At the HSE06 level, an O vacancy near the interface of amorphous La2O3 on amorphous SiO2 (2.4 Å into the amorphous La2O3 from interface 1, at a site bonded to 3 La) (remark: one site in one model) shows a net spin moment (charge state +2) of 0.00 μB and a shortest distance across the vacancy, La-La (charge state +2) of 4.44 Å.

According to DLPNO-CCSD(T)/CBS//B3LYP-D4 plus ωB97M-V/SMD solvation, the Si–Br bond-breaking reaction of Si(SiH3)3–Br, a cluster model for Si following halogen-based etching, with HF2⁻(aq) (no further explicit waters, etchant at 1 mol/L, associative path) (remark: this method missed its lab check; with so few waters the separated reactants lie too high, so the etchant seems too reactive) has a Gibbs energy of the intermediate relative to the separated reactants (adduct, 25 °C) of -28.9 kJ/mol and a Gibbs energy of the product complex relative to the separated reactants (25 °C) of -39.8 kJ/mol.

At the RPBE//r²SCAN+rVV10 level, the reaction HF(g) → HF(surface, split or whole) on HF-loaded (6.1 per nm²) GaN(10-10) with one F bound to each top Ga and one H bound to each top N (0.99 nm² cell) (remark: not checked against measurements; a rebuilt layer, which a real surface needn't reach) shows a mean reaction energy (from zero up to this coverage) of -0.39 eV and a mean reaction energy (from 4.1 per nm² up to this coverage) of -0.61 eV.

At the LAK on r²SCAN geometries level, an O atom (bonded to 1 Ga and 3 Zn; 2.63 Å from the defect) at an O vacancy holding one H (charge -1; as H on metal; the missing O was bonded to 5 Zn; nearest metals Zn at 2.0 Å, Zn at 2.0 Å, Zn at 2.2 Å, Zn at 2.4 Å and Zn at 2.5 Å) in amorphous oxide of Ga and Zn in the atomic ratio 1:5 (remark: such values missed their lab check; a learned potential made the glass; it may ionize in a larger cell; metals trap two of the electrons, and in HSE06 such forms are almost never as stable as charge +1) shows a quadrupole coupling C_Q of ¹⁷O of -2.92 MHz.